DFT results

Task: estimate the HSE06 result for HfAu4 in I4/m, #87 (uniaxial strain ε = +1% along [001]).
Answer: calculated electronic band gap 0.00 eV

Q: What does MACE-MPA-0+D3(BJ) (machine-learned potential) give for InHS in P-1, #2 (remark: doubtful: it relaxed to a cell whose proportions differ from the given one's by over 8%)?
A: The cell volume per atom is 24.2 Å^3/atom.

Task: estimate the HSE06 result for CoAg3C6As6 in P-31m, #162.
Answer: calculated smallest direct gap 2.014 eV

Task: estimate the HSE06 result for AgGaTe2 in R3m.
Answer: lowest zone-center optical phonon frequency (negative if imaginary) 31.56 cm-1